First-principles data

Compound	Space group	System	Functional	Result
K2PdZn2Cl8	C2/m	-	PBEsol+U	theoretical band gap 1.77 eV
AgZnVO$_4$(100) surface	I$\bar{4}$, #82	12.6 Å thin film	HISS	electron affinity 4.03 eV